Simulation summary

Compound; Space group; System; Functional; Remark; Result
CsI3; No. 62; (0 0 1) surface plane, film thickness 10.1 Å; DFT-PBE; doubtful: it includes the strain energy of another functional's geometry; surface energy 0.07 J m-2
W2Mo3; No. 69; (0 1 0) surface plane, film thickness 6.7 Å; DFT-PBEsol; -; vacuum work function 4.88 eV
ZrCuSiAs; No. 129; neutral vacancy on the Si sublattice (VSi), vs. pure elements, 32 atoms/cell; MACE-MPA-0 (machine-learned potential); -; E_form 2.22 eV
Mo4AlS8; No. 119; Br at the S position (BrS) (3-fold site), 1 out of 16; DFT-PBEsol; doubtful: the result may owe much to the strain of another method's geometry; spin polarization near the Fermi level -5.19 %
4H-CdI2; P63mc; sheet, 3 layers; DFT (LDA); -; valence band maximum below the vacuum level 6.31 eV
SnGeSe2; Pmc21; -; rev-vdW-DF2; -; "cell parameter a 4.029 angstrom; length of lattice vector b 4.449 angstrom; unit cell dimension c 11.30 angstrom; theoretical density 5.727 g cm⁻³; ⟨dNN⟩ 2.637 angstrom; mean spacing of neighbouring layers 5.649 angstrom"
TiW3; C2/m; (100) surface, 4.5 Å film; EAM (force field); -; surface energy 2.17 J m-2
AlCl3; C2/m; sheet, 1 layer; optB88-vdW; -; electron effective mass m* 1.68 m_0